Q: What does BEEF-vdW give for Ti3Co3NiPtAl2 (Cm) (-3.6% uniaxial strain along [010])?
A: The net magnetic moment μ is 0.18 μB/atom.

Task: estimate the PBEsol+DMFT result for MnFe8Pt3 (Pmmm) (remark: not the ground state).
Answer: largest paramagnetic-state d-shell local moment at long times 3.008 Bohr magnetons and instantaneous d-shell moment (maximum over sites) 3.335 Bohr magnetons

Task: estimate the r²SCAN result for InGaS3 (P6_1) (under biaxial strain of -1% in the (0001) plane).
Answer: electron band mass 0.25 m0

Task: estimate the LDA result for an atomically thin sheet of Pb2SSe (+1.6% in-plane biaxial strain) (remark: doubtful).
Answer: CBM depth below vacuum 3.39 eV

Q: What does LDA give for In2GaPAs2 (Imm2) (remark: doubtful: it includes the strain energy of another functional's geometry)?
A: The E_f is -0.24 eV per atom.

Q: What does HSE06 give for MgGaAlS3Se (Cm)?
A: The E_f is -1.12 eV per atom.

Q: What does rev-vdW-DF2 give for ZrV2SeS5 (Cm)?
A: The net magnetic moment μ is 0.22 μB/atom.

Task: estimate the PBEsol result for Hg2Zn5S4Se3 (R3m).
Answer: volume per atom 22.3 Å³ per atom

Q: What does HSE06 give for ScBiS3 (R3c) ((0001)-plane biaxial strain: +2%, cell clamped out of plane)?
A: The calculated E_gap is 2.58 eV.

Q: What does r²SCAN give for Zr2BC (Cmcm) (in the Zr2BN lattice)?
A: The bulk modulus is 240 GPa.

Task: estimate the PET-MAD-S 1.6 (machine-learned potential) result for ZrB (Pnma) (in the TiB lattice).
Answer: shear modulus (VRH average) 194.1 GPa, E_Hill 487.6 GPa, Poisson's ratio (Voigt–Reuss–Hill average) 0.256, polycrystalline P-wave velocity 8.625 km/s, aggregate shear-wave velocity VS 4.937 km/s and Debye characteristic temperature from elastic data 742.5 K

Q: What does rVV10 give for C6H6IP (P2_1/m)?
A: The volume per atom is 13.1 Å³ per atom.